{"formula": "α-Ga", "case": "-0.8% uniaxial deformation along [010]", "xc": "DFT (r2SCAN)", "electronic density of states near the Fermi level (within about 0.2 eV) [states/eV per atom]": 0.191}
{"formula": "rhombohedral CHfN4Ti4", "sg": "R3m", "case": "-2.25% (0001) biaxial strain", "xc": "DFT-PBEsol", "electronic density of states near the Fermi level (within about 0.2 eV) [states/eV per atom]": 0.342, "energy relative to the unstrained structure [meV/atom]": 17.54, "mean in-plane stress (negative in compression) [GPa]": -12.99}
{"formula": "A15 AlV3", "case": "lattice fixed to that of V3Ga", "xc": "DFT-PBE", "remark": "doubtful: the average over energy may be far from the value at the Fermi level itself, and can even change the other way", "electronic density of states near the Fermi level (within about 0.2 eV) [states/eV per atom]": 1.744}
{"formula": "CrMn2AlN", "sg": "P4/mmm", "xc": "rSCAN", "electronic density of states near the Fermi level (within about 0.2 eV) [states/eV per atom]": 0.601, "spin polarisation of the electronic states near the Fermi level [%]": -16.95, "largest local magnetic moment (spin contribution) [Bohr magnetons]": 2.508}
{"formula": "monoclinic CoGeNiSi", "sg": "P2_1/m", "xc": "optB88-vdW", "electronic density of states near the Fermi level (within about 0.2 eV) [states/eV per atom]": 0.396}
{"formula": "rhombohedral CrF6Sn", "sg": "R-3", "xc": "DFT-PBE", "electronic density of states near the Fermi level (within about 0.2 eV) [states/eV per atom]": 0.262, "spin polarisation of the electronic states near the Fermi level [%]": -6.64, "largest local magnetic moment (spin contribution) [Bohr magnetons]": 3.028}
{"formula": "Rh3Al4", "sg": "I4/mmm", "xc": "DFT-PBEsol", "electronic density of states near the Fermi level (within about 0.2 eV) [states/eV per atom]": 0.382}
{"formula": "hexagonal AlAu2Sn", "sg": "P-6m2", "xc": "DFT-PBEsol", "electronic density of states near the Fermi level (within about 0.2 eV) [states/eV per atom]": 0.275, "mean carrier speed at the Fermi energy [10⁵ m/s]": 11.20}
{"formula": "monoclinic C4Nb2TaTi", "sg": "P2/m", "case": "+2.4% uniaxial deformation along [010]", "xc": "DFT (r2SCAN)", "electronic density of states near the Fermi level (within about 0.2 eV) [states/eV per atom]": 0.341, "energy relative to the unstrained structure [meV/atom]": 9.769, "uniaxial stress σ (positive in tension) [GPa]": 11.48}
{"formula": "orthorhombic B2CoFe", "sg": "Pmc2_1", "case": "+2.4% [001] uniaxial strain, lateral dimensions fixed", "xc": "DFT-PBE", "electronic density of states near the Fermi level (within about 0.2 eV) [states/eV per atom]": 0.546, "spin polarisation of the electronic states near the Fermi level [%]": -59.49, "largest local magnetic moment (spin contribution) [Bohr magnetons]": 1.215, "uniaxial stress σ (positive in tension) [GPa]": 8.631}
{"formula": "monoclinic ordered Ta0.25Nb0.75C", "sg": "C2/m", "case": "at p = 3 GPa", "xc": "DFT-PBE", "electronic density of states near the Fermi level (within about 0.2 eV) [states/eV per atom]": 0.358}
{"formula": "La3Sn7", "sg": "Cmmm", "xc": "PBE+D3(BJ)", "electronic density of states near the Fermi level (within about 0.2 eV) [states/eV per atom]": 0.524}
{"formula": "rhombohedral ordered Ta1.5Nb1.5Pb", "sg": "R32", "xc": "DFT (LDA)", "electronic density of states near the Fermi level (within about 0.2 eV) [states/eV per atom]": 1.229}
{"formula": "rhombohedral AgOSeY", "sg": "R3m", "xc": "DFT (LDA)", "electronic density of states near the Fermi level (within about 0.2 eV) [states/eV per atom]": 0.013}
{"formula": "trigonal Bi2MnNi", "sg": "P-3m1", "xc": "DFT-PBEsol", "electronic density of states near the Fermi level (within about 0.2 eV) [states/eV per atom]": 0.691, "spin polarisation of the electronic states near the Fermi level [%]": -29.80, "largest local magnetic moment (spin contribution) [Bohr magnetons]": 3.661}
{"formula": "orthorhombic SnTe", "sg": "Pnma", "xc": "LDA (VWN)", "electronic density of states near the Fermi level (within about 0.2 eV) [states/eV per atom]": 0.026}